PET-OMat-S (machine-learned potential) gives a (11$\bar{2}$0)-oriented surface of ordered In$_{0.2}$Ga$_{0.8}$P$_{0.2}$Sb$_{0.8}$ [R3m, rhombohedral] (6.4-Å-thick slab) an E$_{surf}$ of 0.40 J/m2.
DFT (PBEsol) predicts that a (110)-oriented surface of Ti$_{2}$TaMn$_{3}$ [P4/mmm, tetragonal] (8.4-Å-thick slab) has an E$_{surf}$ of 2.89 J/m2.